DFT results

We ran r²SCAN on KAsP<sub>2</sub>O<sub>8</sub> (space group R-3) and found that its mean Bader charge (K) is 0.91 e, its mean Bader charge (As) is 3.06 e, its mean Bader charge (P) is 3.88 e and its mean Bader charge (O) is -1.47 e.
We ran r2SCAN+rVV10 shifted to the HSE06 gap on Cs3CuHf2Te10 (space group P-1) and found that its refractive index at 589 nm (at 15° from c) is 3.05, its refractive index at 589 nm (at 37° from b) is 3.39 and its refractive index at 589 nm (at 50° from a) is 4.52.